Formula	Space group	Method	Result
intermetallic YAgGa₆	P4/mmm	DFT-r2SCAN	real part ε_1 of the complex permittivity for 633 nm light -2.3; imaginary dielectric function ε_2(633 nm) 27
rubidium silver thorium selenide (RbAgThSe₃)	Cmcm	r2SCAN+rVV10 shifted to the HSE06 gap	refractive index n_a at 589 nm 2.69; n_b(589 nm) 2.44; refractive index along the c axis at 589 nm 2.69